Calculated properties

According to HSE06, the (S_C + V_C) complex in 4H-SiC (4H polytype, charge +1, spin 1/2, on the hexagonal site of C and the quasi-cubic site of C, about Cs symmetry, nucleus: Si with 2 C at 2.01 Å, 1 Si at 2.33 Å and 1 S at 2.44 Å, 2.66 Å from the atom with the most spin) (remark: the isotropic part lacks core polarization) has a weakest principal silicon-29 hyperfine coupling of 48.1 MHz, a ²⁹Si A-tensor principal component of second-largest magnitude of 67.2 MHz and a largest-magnitude principal component of A(²⁹Si) of 74.5 MHz.
At the HSE06 level, Au on Si's site next to Se on Si's site in diamond cubic Si (Fd-3m) (charge 0, spin 1/2, about Cs symmetry, nucleus: Si with 4 Si at 2.32 to 2.36 Å, 3.84 Å from the atom with the most spin, mean of 2 alike) (remark: sensitive to the k-mesh; the isotropic part lacks core polarization) shows a weakest principal silicon-29 hyperfine coupling of -17.2 MHz, a ²⁹Si A-tensor principal component of second-largest magnitude of -17.4 MHz and a largest-magnitude principal component of A(²⁹Si) of -24.9 MHz.
At the HSE06 level, the (Al_Si + B_Si) complex in beta-Si3N4 (charge -1, spin 1/2, about Cs symmetry, nucleus: Si with 4 N at 1.73 to 1.74 Å, 3.39 Å from the atom with the most spin, mean of 2 alike) (remark: the isotropic part lacks core polarization) shows a weakest principal silicon-29 hyperfine coupling of 1.75 MHz, a ²⁹Si A-tensor principal component of second-largest magnitude of 3.16 MHz and a largest-magnitude principal component of A(²⁹Si) of 3.25 MHz.
At the HSE06 level, F on O's site next to P on Si's site in Si2N2O (Cmc21) (charge -1, spin 1/2, about C1 symmetry, nucleus: Si with 1 O at 1.63 Å and 3 N at 1.70 to 1.73 Å, 4.7 Å from the atom with the most spin) (remark: this charge is never the stable one; the isotropic part lacks core polarization) shows a weakest principal silicon-29 hyperfine coupling of -43.3 MHz, a ²⁹Si A-tensor principal component of second-largest magnitude of -43.4 MHz and a largest-magnitude principal component of A(²⁹Si) of -50.3 MHz.